hexagonal BN, phosphorus interstitial ($\mathrm{P_{i}}$)
functional: HSE06 hybrid DFT
nearest-neighbor P-B distance (charge state -3): 1.95 Å